DFT results

Q: What does r²SCAN+U give for Li4MnFe3(BO3)4 [P1]?
A: The energy above the convex hull is 2 meV per atom and the density is 3.43 g/cm^3.

Task: estimate the DFT-r2SCAN result for orthorhombic YIrIn2 [Cmcm].
Answer: ratio of absorption cross-section to particle volume for a small sphere suspended in water at wavelengths of 400 to 700 nm 14 μm²/μm³ and ratio of absorption cross-section to particle volume for a small sphere suspended in water at wavelengths of 700 to 1350 nm 6.4 μm²/μm³

Q: What does DFT-HSE06 give for inverse spinel NiCo2O4 [Imma]?
A: The computed bandgap energy is 3.32 eV.

Task: estimate the DFT-r2SCAN result for orthorhombic SrAg2GaAl [Imm2].
Answer: Drude plasma frequency 5.05 eV, Fermi velocity v_F (rms) 8.18 ×10⁵ m/s, ρ_0 × λ 16.5 ×10⁻¹⁶ Ω m², lowest Drude plasma frequency 4.62 eV, maximum plasma energy ħω_p 5.37 eV and figure of merit ρλ along the optimal transport axis 14.5 ×10⁻¹⁶ Ω m²